Calculated properties

- cubic germanium(II) telluride, neutral Te_{Ge} defect, germanium-rich, 32 atoms/cell: MACE-MPA-0 (machine-learned potential) E_form 0.8 eV
- NaLiTaNbO6 in R3, neutral Nb-on-Na antisite, 40-atom cell, from the pure elements: r2SCAN E_form 3.1 eV
- β-caesium chloride, neutral H_{i} defect, cesium-rich, 32 atoms/cell: PBEsol E_form 2.2 eV
- ordered In0.6Al0.4P0.6As0.4 in Cm, neutral V_{In} defect (site 1 of 3), vs. pure elements, 30 atoms/cell: PET-OMAD-S+D3(BJ) (machine-learned potential) E_form 3.5 eV
- HInO2 in Pmn21, neutral V_{In} defect, vs. pure elements, 32 atoms/cell: SevenNet-l3i5+D3(BJ) (machine-learned potential) E_form 9.2 eV
- CdAuLi2 in Fm-3m, neutral Au_{Li} defect, vs. pure elements, 32 atoms/cell: r2SCAN E_form 0.2 eV
- TaScBa2O6 in P4/mmm, neutral V_{Ba} defect, vs. pure elements, 30 atoms/cell: PBE E_form 8.0 eV
- ordered Hf0.75Zr0.25O2 in Amm2, neutral V_{O} defect (site 3 of 6), vs. pure elements, 24 atoms/cell: PBE (remark: doubtful: it includes the strain energy of another functional's geometry) E_form 5.7 eV
- Hf4Zr3Sn in Pmm2, neutral Zr vacancy (site 3 of 3), 32-atom cell, from the pure elements: MACE-MPA-0 (machine-learned potential) E_form 1.8 eV
- SnTiS4 in I-4, neutral V_{Ti} defect, vs. pure elements, 30 atoms/cell: PBE (remark: doubtful: it includes the strain energy of another functional's geometry) E_form 4.1 eV
- zincite (zinc monoxide), neutral Cu_{i} defect, zinc-rich, 36 atoms/cell: r2SCAN (remark: doubtful: it includes the strain energy of another functional's geometry) E_form 3.1 eV
- NiCo3Si4 in R3, neutral V_{Ni} defect, vs. pure elements, 32 atoms/cell: SevenNet-0 (machine-learned potential) E_form 1.0 eV
- ordered Cd0.5Zn0.5In2O4 in F-43m, neutral O_{i} defect, vs. pure elements, 28 atoms/cell: LDA (remark: doubtful: it includes the strain energy of another functional's geometry) E_form 1.0 eV
- AlGa2P2Sb in Imm2, neutral V_{Ga} defect (next to 4 P), -2.25% biaxial strain in the (001) plane ({001} in the parent tetragonal cell), 30-atom supercell, referenced to the pure elements: PBEsol E_form 3.1 eV
- Zr3NbO8 in Pmm2, neutral V_{O} defect (site 3 of 6), vs. pure elements, 24 atoms/cell: r2SCAN E_form 5.5 eV
- rosiaite (lead metaantimonate), neutral H_{i} defect, vs. pure elements, 27 atoms/cell: LAK (remark: doubtful: it includes the strain energy of another functional's geometry) E_form 1.5 eV